Calculations on ordered Sb1.5P0.5As2Al in #160 with DFT (PBEsol) yield a volume of 27.5 Å3/atom.

Calculations on LiCo2Si in #225 with mBEEF yield a volume of 9.7 Å3/atom.

With DFT (PBEsol), we obtain for Ti2WRh3 in #123 a volume of 14.4 Å3/atom.

With r2SCAN+SOC, we obtain for MgAg2Al2 in #12 a volume of 17.4 Å3/atom.

Calculations on In4GeS3 in #139 (uniaxial [100] strain of +2%) with HSE12 yield a volume of 22.2 Å3/atom.

Calculations on V5Al in #65 (P = 10 GPa) with hybrid DFT (HSE06) yield a volume of 12.8 Å3/atom.

Calculations on ordered SrSb2.5As0.5 in #8 with SevenNet-l3i5 (machine-learned potential) yield a volume of 33.3 Å3/atom.

With DFT-LDA, we obtain for Ag2CaSrCl6 in R3 a volume of 24.5 Å3/atom.

With DFT (PBEsol), we obtain for SrIn5 in P6/mmm a volume of 26.7 Å3/atom.

With DFT-LDA, we obtain for ordered Ga0.8Al0.2P0.8As0.2 in #119 a volume of 20.2 Å3/atom.

Calculations on CuIn2AsTe2 in #119 with PET-OMAD-S (machine-learned potential) yield a volume of 29.3 Å3/atom.

With PET-MAD-S 1.6 (machine-learned potential), we obtain for Cs2RbAsF6 in #225 (uniaxial [110] strain of +0.8%) a volume of 21.0 Å3/atom.

With DFT-LDA, we obtain for Ag2TeI6 in #148 a volume of 33.1 Å3/atom.

With BEEF-vdW, we obtain for Sc3In2N5 in R-3m a volume of 12.2 Å3/atom.

With DFT (r2SCAN), we obtain for cubic spinel germanium nitride a volume of 9.9 Å3/atom.

With PET-OMAD-S (machine-learned potential), we obtain for Mg6GeO8 in #225 a volume of 9.9 Å3/atom.

Calculations on gamma-H4NI with rVV10 yield a volume of 13.5 Å3/atom.

With BEEF-vdW, we obtain for Mo3Ir in Pm-3n (at 7.5 GPa) a volume of 15.2 Å3/atom.

Calculations on Ag3CuCl4 in #121 with mBEEF yield a volume of 26.0 Å3/atom.

Calculations on Al5N2As2Sb in #160 with DFT (PBEsol) yield a volume of 18.1 Å3/atom.

Calculations on MgScHf in P3m1 with DFT (r2SCAN) yield a volume of 23.2 Å3/atom.

Calculations on CoCu2Sn2 in #187 with AM05 yield a volume of 15.8 Å3/atom.

With hybrid DFT (HSE06), we obtain for Pt2RhCu3 in #123 a volume of 13.5 Å3/atom.

Calculations on Sr2NbO4 in #139 (uniaxial [110] strain of +1%) with OFR2 yield a volume of 14.5 Å3/atom.